Calculated properties

## Pm-3m ScPt3(100) on Cmce FeSi2(110)
r2SCAN+rVV10 with HSE06 band edges results
remark: this method failed a lab check: a barrier's change between two metals on one substrate
Ec − EF at the interface: 1.28 eV
EF − Ev at the interface: 0.345 eV

## F-43m CdTe(110)/Pm-3m TlBr(110) stack
r2SCAN+rVV10 with HSE06 band edges results
VBO (film − the substrate): 0.933 eV
CBO (film − the substrate): 0.374 eV

## film of I4/mcm W2B(211) on P63/mmc Ru(10-10), fit 2
r2SCAN+rVV10 results
W_sep: 5.98 J/m2
minimum interfacial distance: 2.11 angstrom
V_CPD: -0.0590 eV

## film of F-43m CdS(110) on F-43m BeSe(110)
r2SCAN+rVV10 results
W_sep: 0.266 J/m2
minimum interfacial distance: 2.14 angstrom
interface dipole Δ: -0.0566 eV

## P2/c ScNbO4(010) with a Pm-3m TmAu(110) overlayer
r2SCAN+rVV10 with HSE06 band edges results
remark: this method failed a lab check: a barrier's change between two metals on one substrate; 4f levels left out
Ec − EF at the interface: 0.485 eV
EF − Ev at the interface: 4.65 eV

## film of Pm-3m HoTl(111) on R-3 Te4O9(0001)
r2SCAN+rVV10 results
remark: this method failed a lab check: work of separation
W_sep: 2.98 J/m2

## film of I41/amd Sn(100) on P4/nmm InBi(102)
r2SCAN+rVV10 results
W_sep: 0.546 J/m2
minimum interfacial distance: 2.91 angstrom
V_CPD: -0.0492 eV

## film of R-3m Bi3Se4(0001) on P4bm Ba2TiSi2O8(100)
r2SCAN+rVV10 results
minimum interfacial distance: 2.16 angstrom
interface dipole Δ: 1.58 eV

## CaI2/WTeS van der Waals heterostructure
r2SCAN+rVV10 results
interfacial binding energy (Eb): 11.5 meV/Å²
interfacial distance: 3.59 angstrom
interface dipole Δ: -0.0886 eV

## R-3m KErTe2(0001)/P63/mmc WSe2(0001) stack
r2SCAN+rVV10 with HSE06 band edges results
remark: 4f levels left out
VBO (film − the substrate): 1.27 eV
CBO (film − the substrate): 1.50 eV

## film of Pnnm CuSe2(010) on P42/mnm TaO2(101), fit 2
r2SCAN+rVV10 results
W_sep: 1.74 J/m2
minimum interfacial distance: 2.33 angstrom
V_CPD: 1.78 eV

## amorphous Ta0.7La0.3O1.34N0.57/4H-SiC stack
r2SCAN with hybrid band edges results
remark: a learned potential made the glass; this method failed a lab check: barrier for electrons
conduction band offset (CBO, the insulator minus the semiconductor): -0.291 eV

## P-3m1 SrMg2As2(0001) on Fm-3m SnTe(111)
r2SCAN+rVV10 results
W_sep: 0.717 J/m2
minimum interfacial distance: 2.91 angstrom
interface dipole Δ: -0.591 eV

## Al on AlGaSb2(110)
r2SCAN with HSE06 band edges results
remark: this method failed a lab check: a barrier's change between two contacts on one III–V crystal; this method failed a lab check: a barrier's change between two nitrides or other such compounds on Si or Ge
Ec − EF at the interface: 0.474 eV
EF − Ev at the interface: 0.374 eV

## film of Fm-3m Ag(111) on P63mc MgTe(11-20), fit 2
r2SCAN+rVV10 results
remark: this method failed a lab check: work of separation
W_sep: 0.732 J/m2

## Fm-3m KF(100) with a Pm-3m ScRh3(110) overlayer, fit 2
r2SCAN+rVV10 with HSE06 band edges results
remark: this method failed a lab check: a barrier's change between two metals on one substrate
Ec − EF at the interface: 1.34 eV
EF − Ev at the interface: 7.06 eV